Simulation summary

According to AM05, SrCaNiZn (R3m, no. 160) has a DOS within ~0.2 eV of EF of 0.603 states/eV per atom.

According to PBEsol, a neutral interstitial lithium atom (Liᵢ) in ordered Hg₀.₃₇₅Zn₀.₆₂₅S₀.₁₂₅Se₀.₈₇₅ (Pm, no. 6) (32-atom cell, chemical potentials of the pure elements) has a formation energy E_f of -0.38 eV.

At the r2SCAN+D3(BJ) level, YCu₂Bi₂Te₂O₄ (I4/mmm, no. 139) shows a DOS within ~0.4 eV of EF of 0.161 states/eV per atom.

At the r2SCAN level, the (10-10) surface of IrPt2 (P-3m1) (21.5 Å film) shows a DOS within ~0.2 eV of EF of 1.390 states/eV per atom.

According to LDA, Na₄H₄ClF₇ (Cm, no. 8) (remark: doubtful: it includes the strain energy of another functional's geometry) has a formation enthalpy of -2.41 eV per atom.

At the PET-OMat-S (machine-learned potential) level, Ti₂Mn₃PdCd₂ (Fmmm, no. 69) shows a volume of 15.7 Å^3/atom.

At the PBEsol level, a neutral vanadium monovacancy (v_V) in BaV₂O₆ (C2/m, no. 12) (27 atoms/cell) (remark: doubtful: the result may have an error that comes from the set-up or the analysis) shows a mean outward relaxation of the nearest neighbours around the defect of -0.386 Å.

At the optB88-vdW level, Al substituting for Ge in CaYPd5Ge2 (P4/mmm) (1 in 8) (remark: doubtful: it includes the strain energy of another functional's geometry) shows a substitution energy E_sub of -0.55 eV.

At the r2SCAN level, a neutral cobalt monovacancy (V_Co) in Co₃Si (Pm-3m, no. 221) (Co-rich environment, 32 atoms per supercell) shows a formation energy E_f of 0.93 eV.

At the r2SCAN level, a neutral Se vacancy (site 1 of 2) in Hg3Zn3Se2Te4 (Cm) (36-atom cell, from the pure elements) shows a formation energy E_f of 1.74 eV.

At the r2SCAN level, chlorine on the selenium site (Cl_Se) (site 1 of 2) in MgScSe₂ (R3m, no. 160) (1 in every 14 substituted) shows an a of 3.772 Å, a c-axis lattice parameter of 19.98 Å, an average bond length at the dopant site (6 nearest neighbors) of 2.838 Å and a relative change in volume per atom of -0.358 %.

At the PBEsol+DMFT level, Ru substituting for V in ZnV2O4 (I41/amd) (1 in 8) shows a largest local d moment surviving at long times in the paramagnet of 1.847 Bohr magnetons and a highest instantaneous on-site magnetic moment of the d electrons of 2.114 Bohr magnetons.

According to r2SCAN, the K₂VCl₃F (010) surface (Immm, no. 71) (4.9 Å slab) (remark: not the ground state) has an electron affinity (EA) of 1.85 eV.

According to r2SCANh, Pt substituting for Ni in Ni2GeO4 (I41/amd) (1 in 8) has a calculated maximum gap around the Fermi energy of 1.635 eV, a calculated energy gap between occupied and unoccupied states of 1.635 eV, a total spin moment ms of the cell of 14 Bohr magnetons and a maximum local spin moment of 1.714 Bohr magnetons.

At the PET-OMat-S (machine-learned potential) level, HfV8Mo2W (P3m1) shows a formation enthalpy of -0.01 eV per atom.

According to PBEsol, tantalum on the platinum site (Ta_Pt) in Pt₂Al₃ (P-3m1, no. 164) (1 in every 18 substituted) has a DOS within ~0.4 eV of EF of 0.289 states/eV per atom.

According to LAK, Mg substituting for Ca (6-fold site) in Ca4IrO6 (R-3c) (1 in 16) has a total spin moment ms of the cell of 4 Bohr magnetons and a maximum local spin moment of 0.648 Bohr magnetons.

At the HISS level, La2MoO5 (I4/m) shows a calculated energy gap between occupied and unoccupied states of 1.806 eV and a maximum local spin moment of 0.397 Bohr magnetons.

At the optB86b-vdW level, the (110) surface of AuAgSb (F-43m) (18.2 Å film) shows a DOS within ~0.2 eV of EF of 0.396 states/eV per atom.

According to r2SCAN, a neutral Ti vacancy in TiTa3Nb2C3 (P3m1) (36-atom cell, from the pure elements) has a formation energy E_f of 5.29 eV.

According to PBEsol, a neutral palladium monovacancy (V_Pd) (next to 10 Pd and 2 Zn) in Pd₅Zn (P-62m, no. 189) (36 atoms/cell) has a DOS within ~0.4 eV of EF of 1.245 states/eV per atom.

According to AM05, a neutral oxygen monovacancy (V_O) (next to 6 Ba) in Ba₄RhO₆ (I4/mmm, no. 139) (33-atom cell, chemical potentials of the pure elements) (remark: doubtful: it includes the strain energy of another functional's geometry) has a formation energy E_f of 4.32 eV.

According to r2SCAN+SOC, magnesium on the zinc site (Mg_Zn) (site 1 of 2) in Ag₆Zn₆Sn (C2/m, no. 12) (1 in every 12 substituted) has a DOS within ~0.4 eV of EF of 0.249 states/eV per atom.

At the r2SCAN+D3(BJ) level, ordered GaSe₀.₅S₀.₅ (R3m, no. 160) shows a volume of 22.9 Å^3/atom.